Simulation summary

At the LAK on r2SCAN geometries level, an O atom (bonded to 2 Ga and 2 Zn; to 2 Ga and 3 Zn without the defect; 3.51 Å from the defect) at interstitial H (charge -1; as a hydroxyl; nearest metals Zn at 2.4 Å, Zn at 2.4 Å, Ga at 2.5 Å, In at 2.9 Å and Ga at 2.9 Å) in low-density a-InGaZnO4 (ρ = 5.53 g/cm³) (remark: such values missed their lab check; a learned potential made the glass; metals trap two of the electrons, and in HSE06 such forms are almost never as stable as charge +1; includes a lasting rearrangement of the glass) shows a C_Q (e²qQ/h) of ¹⁷O of 0.90 MHz.